Computed values

[hybrid DFT (HSE06)] WPt3 (space group P6_3/mmc), (0001) surface plane, 9.2 Å thin film: work function = 5.5 eV